First-principles data

According to DFT-LDA, Ni incorporated on the Ti sublattice (Ni_{Ti}) (12-fold site) in Ti₅Se₄ (I4/m) (substituted fraction x = 1/15) has a density of states within about 0.4 eV of the Fermi level of 0.802 states/eV per atom. According to PET-OMat-S (machine-learned potential), Cu₂PtAgIr₈ (Imm2) has a bulk modulus of 258 GPa. According to r2SCAN meta-GGA, a neutral Pd-on-P antisite in BaPdP (P-6m2) (24-atom cell) has a mean outward shift of the defect site's first shell of neighbours of 0.223 Å and a largest shift of a host atom of 0.223 Å. According to HSEsol, La3IrAu (Cmcm) has a calculated band gap of 0.00 eV. At the DFT-LDA level, the (010) surface plane of Sn₂Si₃C₄Ge (Imm2) (6.9-Å-thick slab) shows a density of states within about 0.2 eV of the Fermi level of 0.207 states/eV per atom. At the r2SCAN meta-GGA level, the (10-11) surface plane of PtIr (R-3m) (7.1-Å-thick slab) shows a mean distance to the nearest neighbour of 2.660 Å, a distance between the film's outermost nuclei of 6.361 Å and a shortest distance between two atoms of 2.621 Å. At the SevenNet-l3i5 (machine-learned potential) level, Al₂CuAg₂ (R3m) shows a volume of 16.0 Å³ per atom. At the HSE06 hybrid DFT level, a neutral O vacancy (site 2 of 2) in Rh2MoO6 (P42/mnm) (36-atom cell) shows a density of states within about 0.4 eV of the Fermi level of 0.041 states/eV per atom. According to r2SCAN meta-GGA, the (110) surface plane of ordered LaP₀.₅As₀.₅ (P4/mmm) (6.0-Å-thick slab) has a mean distance to the nearest neighbour of 2.933 Å, a distance between the film's outermost nuclei of 3.049 Å and a shortest distance between two atoms of 2.872 Å. According to r2SCAN meta-GGA, Ge₇S₂Te₅ (Cm) has a calculated widest gap near the Fermi level of 0.607 eV and a calculated gap between filled and empty levels of 0.607 eV. At the r2SCAN meta-GGA level, HfFe5 (F-43m) shows a lattice constant a of 6.838 Å, a density of 9.508 g/cm³, a mean distance to the nearest neighbour of 2.551 Å and a mean distance from Fe to its 6 nearest neighbours of 2.501 Å. According to MACE-MPA-0 (machine-learned potential), In₁₁CdSc₂Y₂ (Cm) (widely separated impurity pair) has an interaction energy of the pair (negative for attraction) of -0.033 eV.